First-principles data

Q: What does PBEsol give for a two-dimensional crystal of ordered Hf0.5Zr0.5PI0.5Cl0.5?
A: The energy of mixing from HfZrP2Cl2 and HfZrP2I2 as such sheets is 1.329 meV/atom.

Q: What does WC give for a sheet of Hf2Zr2P4I3Cl (remark: doubtful: it includes the strain energy of another functional's geometry)?
A: The energy of mixing from HfZrP2Cl2 and HfZrP2I2 as such sheets is 2.481 meV/atom.